Calculated properties

Within PBEsol on HSE06 geometries, V_{O} in α-Al2O3 (space group No. 167) (charge -1, spin 1/2, about C1 symmetry, nucleus: Al with 5 O at 1.89 to 2.04 Å, with the most spin) (remark: this charge is never the stable one; the isotropic part lacks core polarization) is found to have an isotropic ²⁷Al HFCC of 718 MHz and a ²⁷Al anisotropic hyperfine constant b (A∥ = a + 2b) of 19.3 MHz.